Crystal, Space group, System, Method, Remark, Cleavage energy [J/m2]
TiSnS2Se2, Pm, "isolated sheet, 3 layers thick", DFT-LDA, doubtful: it includes the strain energy of another functional's geometry, 0.26
CdI2-type hafnium(IV) sulfide, -, "isolated sheet, 2 layers thick", vdW-DF2, -, 0.29
monoclinic molybdenum(IV) telluride, -, "isolated sheet, 2 layers thick", r2SCAN+D3(BJ), -, 0.43
ordered Na0.5Li0.5NbBr6, Pc, "isolated sheet, 1 layer thick", PBE+D3(BJ), -, 0.27
WTe2, Pmn21, "sheet, 2 layers", r2SCAN+rVV10, -, 0.35
ordered In0.5Ga0.5Se0.5Te0.5, R3m, "isolated sheet, 1 layer thick", PBE+D3, -, 0.30
ordered In0.5Ga0.5Se, R3m, "isolated sheet, 3 layers thick", PET-MAD-S 1.6+D3(BJ) (machine-learned potential), -, 0.32
InSbSe3, R3m, "isolated sheet, 1 layer thick", rVV10, -, 0.41
PbO, P4/nmm, "sheet, 1 layer", rVV10, -, 0.44
GeSSe, P3m1, "isolated sheet, 1 layer thick", MACE-MPA-0+D3(BJ) (machine-learned potential), -, 0.47
ZrSnS2Se2, Pm, "isolated sheet, 2 layers thick", PET-OMat-S+D3(BJ) (machine-learned potential), -, 0.39
PtSSe, C2/m, "isolated sheet, 1 layer thick", rev-vdW-DF2, -, 0.38
Mg2CaCl6, C2/m, "isolated sheet, 2 layers thick", r2SCAN+D3(BJ), -, 0.20
Zr2SnPtS8, C2/m, "isolated sheet, 1 layer thick", PBE+D3(BJ), -, 0.41
AgBiOCl2, Cmcm, "sheet, 1 layer", rev-vdW-DF2, -, 0.91
InGaSSe, P3m1, "sheet, 1 layer", PBE+D3(BJ), -, 0.30
MoSeTe, P63mc, "sheet, 1 layer", rev-vdW-DF2, -, 0.38
YNbSe4, P2/m, "isolated sheet, 2 layers thick", PBE+D3(BJ), -, 0.53
2H-WSSe, -, "isolated sheet, 1 layer thick", PBE+D3(BJ), -, 0.59
PbSe, Cmcm, "sheet, 2 layers", rev-vdW-DF2, -, 0.44
Hf3S2Se2Te2, C2/m, "isolated sheet, 2 layers thick", r2SCAN+D3(BJ), -, 0.34
PbSnO2, P4mm, "isolated sheet, 2 layers thick", rev-vdW-DF2, -, 0.56
NbSSe, P63mc, "isolated sheet, 1 layer thick", PBE+D3(BJ), -, 0.55
ordered InSe0.5S0.5, P21/m, "isolated sheet, 2 layers thick", PBE+D3(BJ), -, 0.52